Calculated properties

crystal & symmetry & system & theory & remark & result \\
\hline
(101) face of alpha-cristobalite SiO2 carrying 4.9 hydroxyls per square nanometre as single silanols & - & C atom (in C4H12N2Si; bonded to 3 H and N; one of 4 alike) of the adsorbed product of the step O-SiH(NMe2)2* + H → O-Si(NMe2)2* + H2 (earlier: SiH(NMe2)3 binds at O-H and loses NMe2 as HNMe2), at a coverage of 0.61/nm² & r2SCAN+rVV10 & the product may have lower forms & shortest bond length C-H 1.09 Å; longest bond length C-H 1.10 Å; bond length C-N 1.47 Å; height above the adsorbate-free surface's top heavy atom 1.6 Å \\
copper (Cu) & #225 & substitutional-interstitial Mo-C pair (Mo on the Cu site), 4.09 Å pair in a 108-site cell, 1 host atom common to both first shells, C–Cu coordination number 6 & r²SCAN & - & shortest C-Cu distance 1.89 Å \\
Ru single atom + V_S(top) in free-standing 1H-NbS2 monolayer & - & - & rev-vdW-DF2 & not checked against measurements & barrier to pass through the sheet from its deepest site 1.86 eV \\
individual Rh adatom at the Ru(0001) B-step with triangular microfacets & - & - & transition-state theory on PBEsol & the same calculation in r2SCAN+rVV10 missed its lab check on barriers & rate per path of descending the step by a hop (25 °C) 3800 s⁻¹; rate per path of descending the step by a hop (100 °C) 210000 s⁻¹; rate per path of descending the step by a hop (250 °C) 2.1e+07 s⁻¹; rate per path of descending the step by a hop (400 °C) 2.6e+08 s⁻¹ \\
scission of surface-bound CH3CH into surface-bound CH3 and CH on Rh(111) & - & - & harmonic transition-state theory on RPBE//rev-vdW-DF2 & - & log10 of the forward rate constant in s⁻¹ (200 °C) 2.3; log10 of the forward rate constant in s⁻¹ (300 °C) 4.2; log10 of the forward rate constant in s⁻¹ (400 °C) 5.5; log10 of the backward rate constant in s⁻¹ (300 °C, per site at unit coverages) 4.3 \\
GaN & P63mc & I1 stacking fault on (0001), under 3% compressive strain along the plane's normal, counting the work against that constant stress & PBEsol on r2SCAN geometries & not checked against measurements & fault energy 26.8 mJ/m² \\
self-standing TiO2(010) film of 2 cationic layers derived from the bulk brookite structure & - & Miller indices referred to a 9.2 × 5.4 × 5.1 Å cell, clean surface & r2SCAN+rVV10 & not checked against measurements; the film left that phase as it relaxed, and what it became depends on the search & mean cation Bader charge in cation layer 1 (counted from the surface, mean of both faces) 2.25 e \\
beryllium oxide (BeO) & #186 & intrinsic I1 fault on the (0001) plane, 2% in-plane biaxial compression, periodic images 51 Å apart & HSE06 on r2SCAN geometries & not checked against measurements & calculated band gap narrowing 0.026 eV; valence band edge relative to the perfect crystal's 0.017 eV; conduction band edge relative to the perfect crystal's -0.008 eV; calculated band gap without the fault 9.871 eV \\
single Ir adatom at an Sn-substituted A-type step of Ir(111), with every second edge atom replaced by Sn & - & - & transition-state theory on r2SCAN+rVV10 & this method missed its lab check on barriers; the adatom is metastable, as it's lower once it enters or rearranges the surface; the added element's arrangement is assumed & rate per path of hopping on the terrace (25 °C) 8e+06 s⁻¹; rate per path of hopping on the terrace (100 °C) 1e+08 s⁻¹; rate per path of hopping on the terrace (250 °C) 1.8e+09 s⁻¹; rate per path of hopping on the terrace (400 °C) 8.7e+09 s⁻¹ \\
fragmentation of surface-bound SiIN(C(CH3)(NCH(CH3)2))(CH(CH3)2) into surface-bound SiN(C(CH3)(NCH(CH3)2))(CH(CH3)2) and one I adatom on silicon-terminated NiSi2(111) & - & - & rev-vdW-DF2 & not checked against measurements & reaction energy (each species adsorbed separately) -0.22 eV \\
B-tantalum pentoxide & - & substitutional lead impurity at the tantalum site & r2SCAN with HSE06 band edges + a polaron self-interaction correction & a charge may not be stable; this method missed its lab check on levels & zero phonon line (electron capture at charge 0) 3.78 eV; relaxation energy (electron capture at charge 0) 1.26 eV; mean phonon energy (electron capture at charge 0) 51 meV; lower bound on the Huang Rhys factor (electron capture at charge 0) 24.9; classical barrier to nonradiative capture (electron capture at charge 0) 1.26 eV; emission width at 300 K (electron capture at charge 0) 0.69 eV \\
CaSi2 & R-3m & Ca-Si divacancy & r²SCAN & not checked against measurements; a lower path may exist; uses lower magnetic states in which it wasn't relaxed & migration volume (along c) 26.8 Å³; Vineyard attempt frequency (along c) 2.2 THz; magnitude of the saddle's imaginary frequency (along c) 3.4 THz \\